## amorphous Hf88Lu12 oxynitride with 50% N
r²SCAN with HSE06's shift results
remark: a learned potential made the glass
calculated Tauc gap: 3.30 eV
refractive index at 633 nm: 2.459